First-principles data

tetragonal Na2HgO2 (I4/mmm, #139) by DD-r2SCANH with spin-orbit coupling -> DD-r²SCANH direct–fundamental gap difference Eg,dir − Eg 0.13 eV